r²SCAN predicts that Sn3(PO4)F3 (#146) has a formation energy of -2.17 eV atom⁻¹.
r²SCAN gives Sc6IrO12 (R-3) a formation energy of -3.19 eV atom⁻¹.